Simulation summary

CrCo2Ni5 (Pbam, #55) | r2SCAN meta-GGA | electric field gradient V_zz at Cr 1.02 ×10²¹ V/m² | asymmetry parameter η of the Cr EFG tensor 0.57 | Cr quadrupolar coupling magnitude 3.70 MHz | highest-frequency Cr NQR line 1.95 MHz | electric field gradient V_zz at Co 4.68 ×10²¹ V/m² | asymmetry parameter η of the Co EFG tensor 0.31
CaSiO3 (P2_1/c, #14) | r²SCAN shifted to the HSE06 gap | static index of refraction (electronic only) 1.67 | electronic contribution to the dielectric constant 2.79 | refractive index at 589 nm 1.68 | optical anisotropy Δn in the long-wavelength limit 0.012 | Δn at 589 nm 0.012 | Abbe number 67 [experiment: CaSiO3 (wollastonite, P-1): refractive index = 1.61 (at 589 nm, anisotropic crystal), size of the birefringence = 0.0135 (single crystal, average value for the natural mineral)]